Task: estimate the r2SCAN+rVV10 result for a C atom (in C3H9Si; bonded to 3 H and Si; C-Si 1.86 Å; one of 2 alike) of the adsorbed product of the step SiMe3(NMe2) → SiMe3* + NMe2* on pristine bixbyite-type In₂O₃(111) (surface coverage 0.56 nm⁻²) (remark: the product may have lower forms).
Answer: bond length C-H 1.09 Å and height above the adsorbate-free surface's top heavy atom 2.5 Å

Task: estimate the r2SCAN+rVV10 result for a C atom (bonded to H and 2 C; one of 5 alike) of intact adsorbed aniline on bare α-Al2O3(0001) (coverage 0.73 per nm²).
Answer: bond length C-H 1.09 Å, bond length C-C 1.40 Å and height above the adsorbate-free surface's top heavy atom 2.6 Å

Q: What does r2SCAN+rVV10 give for a C atom (in CH3; bonded to 3 H, and to Si of the surface) of reacted HfCp2Me2 (split into C11H13Hf (on O) and CH3 (on Si)) on dried non-crystalline SiO₂ with strained, surface-exposed Si and free OH at an areal density of 1.4 nm⁻² (surface coverage 0.69 nm⁻²) (remark: one small patch, and a learned potential made the glass; the surface is metastable, as it has a lower form; other products may be lower)?
A: The bond length C-H is 1.09 Å, the bond length C-Si (to the surface) is 1.83 Å and the height above the adsorbate-free surface's top heavy atom is -0.6 Å.

Task: estimate the r2SCAN+rVV10 result for a C atom (bonded to 3 H and S) of intact adsorbed MeSH on TiN(100) (clean surface) (surface coverage 0.86 nm⁻²).
Answer: bond length C-H 1.09 Å, bond length C-S 1.81 Å and height above the adsorbate-free surface's top heavy atom 3.1 Å